First-principles data

r2SCAN run on MgSnN2 (P3m1) finished: bulk modulus B_0 = 129 GPa
PBEsol run on W₂InGaO₈ (Imm2) finished: bulk modulus B_0 = 207 GPa
MACE-MPA-0 (machine-learned potential) run on MgLaAl₂ (P4/mmm) finished: bulk modulus B_0 = 55 GPa
PBEsol run on HfTaCS (P-6m2) finished: bulk modulus B_0 = 210 GPa
SevenNet-0+D3(BJ) (machine-learned potential) run on Sr₂Ca₂Cd₂As₂SbP (Cm) finished: bulk modulus B_0 = 46 GPa
rVV10 run on CaAgSI (R-3m) finished: bulk modulus B_0 = 30 GPa
PET-MAD-S 1.6 (machine-learned potential) run on Na₄PdPtH₄ (Cmmm) finished: bulk modulus B_0 = 30 GPa
SevenNet-0 (machine-learned potential) run on Sc₂HfO₄ (Cmmm) finished: bulk modulus B_0 = 109 GPa
PET-OMAD-S (machine-learned potential) run on Sn6GeSi3 (R3m) finished: bulk modulus B_0 = 51 GPa
PBEsol run on Sn₃BiSbSe₆ (P312) finished: bulk modulus B_0 = 41 GPa
r2SCAN run on SrAs₂ (P2₁/m) finished: bulk modulus B_0 = 46 GPa
MACE-MPA-0 (machine-learned potential) run on KSrMg₄ (F-43m) finished: bulk modulus B_0 = 21 GPa
PET-OMat-S (machine-learned potential) run on LaNiSb (F-43m) finished: bulk modulus B_0 = 82 GPa
PET-OMat-S (machine-learned potential) run on TaIr₂B₄ (Immm) finished: bulk modulus B_0 = 310 GPa
PBEsol run on AgCuGa₄ (P4/mmm) finished: bulk modulus B_0 = 78 GPa
r2SCAN run on Rb₂LiIrCl₆ (I4/m) (remark: doubtful) finished: bulk modulus B_0 = 28 GPa
MACE-MPA-0 (machine-learned potential) run on K₂TlInBr₄ (P2/m) finished: bulk modulus B_0 = 16 GPa
PET-OMat-S (machine-learned potential) run on NaAgHgGeSSe₃ (P1) finished: bulk modulus B_0 = 32 GPa
PET-OMat-S (machine-learned potential) run on CuRhPt₂Al₄ (P4mm) finished: bulk modulus B_0 = 163 GPa
vdW-DF2 run on PoTe₃Se₈ (P2/m) finished: bulk modulus B_0 = 24 GPa
HSE06 run on CsClF₆ (R-3m) finished: bulk modulus B_0 = 9 GPa
PET-MAD-S 1.6 (machine-learned potential) run on Zr3InC (Pm-3m) finished: bulk modulus B_0 = 128 GPa
PBEsol run on titanium orthosilicate (TiSiO₄) (P2/c) finished: bulk modulus B_0 = 262 GPa
rVV10 run on CaSnBr4 (C2/m) finished: bulk modulus B_0 = 18 GPa